* Y4Hf3O12 [P-1]: SevenNet-l3i5+D3(BJ) (machine-learned potential) V/N 13 Å3/atom
* Mo₂CrRuN₄ [P3̄m1, No. 164], (101̄0) surface, thickness t = 7.3 Å: GGA-PBEsol (remark: doubtful) magnetic moment 0.1 Bohr magnetons per atom
* wolframite-type ScNbO4 [P2/c], Ru substituting for Sc, 1 in 4: r²SCAN net μ_spin per cell 1 μ_B, maximum local spin moment 0.707 μ_B
* HfTa₂MoC₃ [R3m, No. 160], Ti-on-Ta substitution (site 1 of 2), 1 out of 8: r²SCAN electronic density of states near the Fermi level (within about 0.4 eV) 0.292 states/eV per atom
* Zr₂O [P3̄m1, No. 164], (112̄0) surface, thickness t = 6.5 Å: HSE12 electronic density of states near the Fermi level (within about 0.2 eV) 0.419 states/eV per atom
* La₃Pt₂Cu₄ [C2/m, No. 12], (001) surface, thickness t = 8.0 Å: WC electronic density of states near the Fermi level (within about 0.2 eV) 0.725 states/eV per atom
* WAlO4 [C2/m], Au substituting for W, 1 in 6: optB88-vdW (remark: doubtful: it includes the strain energy of another functional's geometry) ΔE_sub 7.8 eV
* Au₃CuIn [P2₁/c, No. 14], (001) surface, thickness t = 8.3 Å: HSE electronic density of states near the Fermi level (within about 0.2 eV) 0.305 states/eV per atom